Compound, Symmetry, Theory, Result
PuPbK₂Se₄, P2/m, r2SCAN+rVV10, mean Bader charge (K) 0.80 e; mean Bader charge (Pb) 0.96 e; mean Bader charge (Pu) 1.83 e; mean Bader charge (Se) -1.10 e
A15 V3Ga, Pm-3n, DFT (r2SCAN), bulk modulus 136 GPa